Calculated properties

Q: What does ωB97M-V//r2SCAN+rVV10 give for a neutral B atom on Ga's site in clean GaAs(110) surface (A = 1.35 nm² per surface cell) (remark: r2SCAN+rVV10 missed its lab check)?
A: The E(top layer) − E(layer 6) is -0.05 eV, the total-energy difference E_2nd layer − E_6th layer is -0.11 eV, the E_seg(6→3), negative = favourable is -0.06 eV and the segregation energy to the 4th atomic layer from the 6th (negative = energetically favored) is -0.02 eV.

Q: What does r2SCAN+rVV10 give for a C atom (in C3H8AlO2; bonded to 3 H and C; one of 2 alike) of the adsorbed product of the step O-AlMe(OiPr)* + H2O → O-Al(OH)(OiPr)* + CH4 (earlier: AlMe2(OiPr) monomer binds at O-H and loses Me as CH4) on amorphous Ta2O5 with 4.7 OH per nm² (coverage 0.79 per nm²) (remark: one small patch, and a learned potential made the glass; the surface is metastable, as it has a lower form; the product may have lower forms)?
A: The r(C-H) is 1.09 angstrom, the C–C bond length is 1.52 angstrom and the vertical distance above the highest heavy atom of the adsorbate-free surface is 3.2 angstrom.

Task: estimate the hybrid DFT (HSE06) result for Pt_S point defect in suspended monolayer 1T-SnS2 (remark: such values missed their lab check).
Answer: charge-state transition level (0/-1) referenced to the VBM 2.85 eV, charge-state transition level (0/-1) under the CBM -0.32 eV, ε(0/-1) vs. vacuum -4.60 eV, charge-state transition level (+2/0) referenced to the VBM 0.74 eV, charge-state transition level (+2/0) under the CBM 1.78 eV and ε(+2/0) vs. vacuum -6.70 eV

Task: estimate the PBEsol ΔSCF on r2SCAN+rVV10 geometries result for a C atom (bonded to 3 H and C; one of 4 alike) of intact adsorbed Si(OEt)4 on pristine monoclinic HfO2(-111) (at a coverage of 0.76/nm²) (remark: its lab check passed, but had no case like this).
Answer: C 1s core-level binding energy (CLBE, from the surface's pre-adsorption vacuum level, aligned to one measured peak) 290.40 eV

Q: What does BEEF-vdW on rev-vdW-DF2 geometries give for an ordered monolayer of the thiol C18H38S (R-SH → RS* + ½ H2, R = octadecyl) on adsorbate-free θ-phase TaN(0001) with Ta as the top layer (4.48 molecules/nm², 1 per cell) (remark: not checked against measurements)?
A: The Φ_bare is 5.26 eV.

Task: estimate the r2SCAN with semicore states result for an O atom (bonded to 3 In at 2.10 to 2.19 Å) in amorphous In-Zn oxide (In:Zn = 1:2) (defect-free, quenched sample 6) (remark: such values missed their lab check; a learned potential made the glass).
Answer: C_Q(¹⁷O) 3.50 MHz

Task: estimate the r2SCAN ΔSCF on r2SCAN+rVV10 geometries result for a C atom (bonded to 3 H and N; one of 4 alike) of intact adsorbed Hf(NEtMe)4 on a-SiO2 functionalized with OH at 4.1 groups/nm² (at a coverage of 0.69/nm²) (remark: not checked against measurements; one small patch, and a learned potential made the glass; the surface is metastable, as it has a lower form; at best metastable, as a reacted form is lower).
Answer: carbon 1s core-electron binding-energy shift relative to C bonded to 3 H and N in gaseous Hf(NEtMe)4, averaged over 4 such atoms 0.07 eV, initial-state contribution to the C 1s core-level binding-energy shift relative to C bonded to 3 H and N in gaseous Hf(NEtMe)4, averaged over 4 such atoms 0.55 eV and final-state part of the C 1s binding-energy shift vs. the mean of 4 C atoms bonded to 3 H and N in gas-phase Hf(NEtMe)4 -0.48 eV

Q: What does r2SCAN+rVV10 give for antipolar orthorhombic (Pbca) ZrO2 with Er on 6.25% of the cation sites and compensating vacancies on 1.56% of the O sites (clamped to the polar phase's (111) plane at 0% biaxial strain, in its own lowest orientation, one quasi-random Zr30Er2O63 cell)?
A: The volume per cation is 34.04 Å^3 and the mean of the two in-plane normal stresses (positive in tension) is 0.5 GPa.